DFT results

- Ti2AlC (P63/mmc), K migration by the vacancy mechanism, on Al's site, paired with a vacancy of Al: r2SCAN (remark: this method missed its lab check; a structure wasn't relaxed in its final electronic state) E_a for diffusion at constant c_v 0.49 eV